Simulation summary

orthorhombic ScPtGa (space group Pnma, #62) by r2SCAN (remark: not checked against measurements) → contribution of open sheets to the total Fermi surface area 88 %, fraction of the total Fermi surface area in closed hole pockets 12 %